Compound; Symmetry; Case; experimental value; Method; Remark; Result
cerium-doped Hf0.5Zr0.5O2 in the polar Pca2_1 phase, Ce on 9.38% of cation sites; -; 0 GPa, one Zr15Hf14Ce3O64 quasirandom supercell, spatially uniform +P to −P switching, cross-plane oxygen motion through Pbcm; -; r2SCAN meta-GGA; not checked against measurements; "polarization reversal barrier 157.5 meV per formula unit; end-point energy difference of the switching path (final minus initial) at fixed dopant arrangement 0.1 meV per formula unit; spontaneous polarisation along c, taken as half the switched charge 71.1 μC/cm²"
glassy MgAl2O4; -; reaction Al-O + H2O → Al-OH + H-O of one molecule with one Al-O bond, for cleavage of an individual 1.84 Å Al–O bond chosen for a low-lying transition state, target Al bearing 5 O, departing O shared by 2 Al and 1 Mg at 94° and 141° to that bond; -; r²SCAN+rVV10; "a learned potential made the glass; other bonds change too"; "zero-point energy correction to the pre-reaction complex energy (relative to the free gas and the empty glass) 0.12 eV; change in zero-point energy on reaction (from the free molecule and the empty glass) 0.11 eV"
a-In–Ga–Zn–O with cation ratio In:Ga:Zn = 2:2:1; -; "Zn atom (neighbours O at 1.91, 1.97, 2.00 and 2.07 Å; nearest metal Ga at 3.11 Å; 2.37 Å from the defect) at interstitial H (charge +1; as a hydroxyl; nearest metals Zn at 2.4 Å, Zn at 2.4 Å, In at 2.7 Å, In at 3.4 Å and Ga at 3.5 Å)"; -; LAK on r²SCAN geometries; "such values missed their lab check; a learned potential made the glass"; "C_Q (e²qQ/h) of ⁶⁷Zn -16.3 MHz; quadrupolar asymmetry 0.61"
the gas-phase dissociative ionization e⁻ + In(NH2) → In + NH2⁺ + 2 e⁻; -; -; -; PBE0-D3(BJ)//ωB97X-D3(BJ); not checked against measurements; thermochemical threshold at 0 K 14.04 eV
a-In–Ga–Zn–O with cation ratio In:Ga:Zn = 1:1:2; -; "O atom (neighbours Ga at 1.85 Å (which has 4 O), Zn at 1.90 Å (4 O), Zn at 1.93 Å (3 O); 2.53 Å from the defect) with the most spin in its sphere at an O vacancy holding two H (charge +1; as two H on metals; the missing O was bonded to 1 In and 3 Zn; nearest metals Zn at 1.8 Å, Zn at 2.1 Å, In at 2.1 Å, Zn at 2.6 Å and Zn at 3.5 Å)"; -; HSE06 on r²SCAN geometries; "a learned potential made the glass; this form is never the stable one in HSE06"; "one-third of the trace of the ¹⁷O hyperfine tensor -27.2 MHz; smallest-magnitude principal component of the oxygen-17 hyperfine interaction -4.1 MHz; intermediate-magnitude principal component of the oxygen-17 hyperfine interaction -4.4 MHz; largest-magnitude ¹⁷O A-tensor principal component -73.1 MHz"
isolated neutral Sn–Ir diatomic system; -; energy: CM frame, scattering: classical, potential: repulsive part, state: lowest found; -; scalar-relativistic PBE0; not checked against measurements; "diffusion cross section at 100 eV 5.59 Å²; diffusion cross section at 300 eV 3.70 Å²; diffusion cross section at 1000 eV 2.13 Å²; diffusion cross section at 3000 eV 1.21 Å²"
P42/nmc-phase Hf0.5Zr0.5O2 whose cation sites are 12.5% La and whose O sites are 3.12% vacant, the vacancies compensating the dopant; -; film constrained in plane to the (001) net of the polar phase, biaxially strained by -2%, own lowest-energy orientation, alloy modeled by one Hf14Zr14La4O62 SQS; -; r²SCAN+rVV10; the tetragonal cell is distorted, and is tetragonal only on average; "density ρ 8.145 g/cm3; ω_eff of the polar phonons 253 cm^-1"
ZnO(10-10)-supported Cu_4 (clean surface, wurtzite phase); -; unreacted adsorbed state; -; r²SCAN+rVV10; "this method missed its lab check; the flat form isn't level"; energy of the heaped or upright form less the flat-lying form 0.55 eV
gaseous HfCl4(PH3); -; name: tetrachloro(phosphine)hafnium; -; ωB97X-D3(BJ); -; "Hirshfeld atomic charge of Hf 0.55 e; lowest Hirshfeld partial charge on any Cl atom -0.20 e; maximum Cl partial atomic charge (Hirshfeld) -0.19 e; Hirshfeld charge of the phosphine ligand 0.23 e"
isolated slab with 8 metal-atom layers built from bulk P21/c ZrO2 in the (011) orientation; -; before adsorption; -; r²SCAN+rVV10; not checked against measurements; "effective coordination number in cation layer 1 from the surface, averaged over both faces 5.2; effective coordination number in cation layer 2 from the surface, averaged over both faces 6.4; effective coordination number in cation layer 3 from the surface, averaged over both faces 6.8; effective coordination number in cation layer 4 from the surface, averaged over both faces 6.8"
Pb(223) surface; Fm-3m; stepped surface with (111) terraces, unreconstructed; Pb (Fm-3m): mean surface energy 0.56 J/m² (generally measured just below melting point); DFT (PBEsol); not checked against measurements; surface energy γ 0.42 J/m^2
sphalerite TeZn; -; Hf incorporated on the Zn sublattice (Hf_Zn); -; DD-RSH-CAM; -; "nearest-neighbour distance d_NN of Hf (neighbour: Te), charge +2 2.71 Å; off-center displacement of Hf (charge state +2) 0.10 Å; nearest-neighbour distance d_NN of Hf (neighbour: Te), charge +1 2.76 Å; off-center displacement of Hf (charge state +1) 0.06 Å; nearest-neighbour distance d_NN of Hf (neighbour: Te), charge 0 2.76 Å; off-center displacement of Hf (charge state 0) 0.00 Å"